r2SCAN gives cassiterite (tin dioxide) (remark: doubtful: it includes the strain energy of another functional's geometry) an E_form of -2.0 eV per atom. In the lab, SnO2 (P42/mnm) shows a formation enthalpy of -577.6 kJ/mol (tetragonal, 298.15 K). rVV10 predicts that HfZr2S6 in P-3m1 (remark: doubtful: it includes the strain energy of another functional's geometry) has an E_form of -1.4 eV per atom.